Simulation summary

At the r2SCAN with HSE06 band edges level, a Cr interstitial in B3 aluminium phosphide (remark: a lower state may be missing; a charge may not be stable; a further charge may be stable) shows a maximum stable charge state, q_max of 2 e.
At the HSE06 hybrid DFT level, a Na interstitial in low quartz (silicon dioxide) (remark: a lower state may be missing; a further charge may be stable; this method missed its lab check) shows a maximum stable charge state, q_max of 1 e and a lower end of the stable charge-state range of 0.00 e.
At the HSE06 hybrid DFT level, interstitial W inside the layer in free-standing monolayer WSSe (Janus 2H) (remark: a further charge may be stable) shows a highest thermodynamically stable charge state of 1 e and a lowest accessible stable charge state q of 0.00 e.
According to r2SCAN with HSE06 band edges, As on O's site in MgO (Fm-3m) (remark: a further charge may be stable; this method missed its lab check) has a maximum stable charge state, q_max of 5 e and a lower end of the stable charge-state range of -1 e.
At the DD-RSH-CAM level, a substitutional Ga atom in diamond cubic silicon (Fd-3m) (remark: a further charge may be stable; this method missed its lab check) shows a maximum stable charge state, q_max of 0.00 e and a lower end of the stable charge-state range of -1 e.
According to r2SCAN+rVV10 with HSE06 band edges, Pt on Mo's site in 2H-MoS2 (P63/mmc) has a maximum stable charge state, q_max of 1 e.
According to HSE06 hybrid DFT, a Cr atom occupying a Si lattice site in disilicon dinitride oxide (Cmc21) (remark: a further charge may be stable; this method missed its lab check) has a maximum stable charge state, q_max of 1 e.
At the DD-RSH-CAM level, a Pd atom occupying a Si lattice site in ordered Ge0.25Si0.75 (P-4m2) (chemically ordered alloy, 1c position with a first shell of 4 Si at a mean radius of 2.36 Å) (remark: this method missed its lab check) shows a maximum stable charge state, q_max of 1 e and a lower end of the stable charge-state range of -1 e.
According to r2SCAN+rVV10 with HSE06 band edges, a N interstitial in zincblende indium(III) antimonide (F-43m) (remark: a lower state may be missing; this method missed its lab check) has a maximum stable charge state, q_max of 1 e and a lower end of the stable charge-state range of 0.00 e.
According to r2SCAN with HSE06 band edges, a H interstitial in FeSi-type ruthenium monosilicide (remark: this method missed its lab check) has a maximum stable charge state, q_max of 1 e and a lower end of the stable charge-state range of 0.00 e.
At the HSE06 hybrid DFT level, a H interstitial in cubic boron arsenide (F-43m) (remark: not checked against measurements) shows a maximum stable charge state, q_max of 1 e and a lower end of the stable charge-state range of -1 e.
According to r2SCAN+rVV10 with HSE06 band edges, a Ta atom occupying a Bi lattice site in BiSbTe3 (P2/m) (ordered alloy) (remark: a further charge may be stable; this method missed its lab check) has a maximum stable charge state, q_max of 2 e and a lower end of the stable charge-state range of 0.00 e.
At the DD-RSH-CAM level, K on Ga's site in wurtzite GaN (P63mc) shows a maximum stable charge state, q_max of 1 e and a lower end of the stable charge-state range of -2 e.
At the r2SCAN+rVV10 with HSE06 band edges level, a Ti interstitial in alpha-germanium monotelluride (remark: a lower state may be missing; a charge may not be stable; a further charge may be stable; this method missed its lab check) shows a maximum stable charge state, q_max of 4 e.
At the HSE06 hybrid DFT level, Si on O's site in Cu2O (Pn-3m) shows a maximum stable charge state, q_max of 1 e and a lower end of the stable charge-state range of -2 e.
According to r2SCAN with HSE06 band edges, P on Ga's site in CuAu-ordered GaAlAs2 (P-4m2) (an ordered alloy) has a maximum stable charge state, q_max of 2 e and a lower end of the stable charge-state range of -1 e.
According to HSE06 hybrid DFT, a Mg interstitial in alpha-molybdenum ditelluride (remark: a further charge may be stable; a lower state may be missing; this method missed its lab check) has a maximum stable charge state, q_max of 2 e and a lower end of the stable charge-state range of 0.00 e.
According to r2SCAN+rVV10 with HSE06 band edges, Sr on In's site in zinc-blende InAs (F-43m) (remark: this method missed its lab check) has a maximum stable charge state, q_max of 0.00 e and a lower end of the stable charge-state range of -1 e.
According to HSE06 hybrid DFT, a Na interstitial in 2H-tungsten disulphide (P63/mmc) (remark: a lower state may be missing; this method missed its lab check) has a maximum stable charge state, q_max of 1 e and a lower end of the stable charge-state range of 0.00 e.
At the HSE06 hybrid DFT level, interstitial P in Pb2ZrTiO6 (R3m) (remark: a lower state may be missing; a further charge may be stable; this method missed its lab check) shows a maximum stable charge state, q_max of 5 e.
At the DD-RSH-CAM level, a C interstitial in α-aluminum oxide (remark: a lower state may be missing; this method missed its lab check) shows a maximum stable charge state, q_max of 4 e and a lower end of the stable charge-state range of -2 e.
At the r2SCAN with HSE06 band edges level, an Au atom occupying a Zr lattice site in ferroelectric orthorhombic zirconium dioxide shows a maximum stable charge state, q_max of 1 e and a lower end of the stable charge-state range of -3 e.
At the DD-RSH-CAM level, an As atom occupying a Ge lattice site in rutile germania (P42/mnm) (remark: a lower state may be missing; a further charge may be stable; this method missed its lab check) shows a maximum stable charge state, q_max of 1 e and a lower end of the stable charge-state range of -1 e.
According to HSE06 hybrid DFT, a Ta atom occupying a Sn lattice site in rutile stannic oxide (remark: a further charge may be stable; this method missed its lab check) has a maximum stable charge state, q_max of 1 e and a lower end of the stable charge-state range of 0.00 e.